First-principles data

SnK2F6 (space group P-31m)
functional: PET-MAD-S 1.6 (machine-learned potential)
formation enthalpy: -3.0 eV per atom

ScPOTeSe2 (space group P1)
functional: DD-RSH-CAM
calculated Eg: 2.0 eV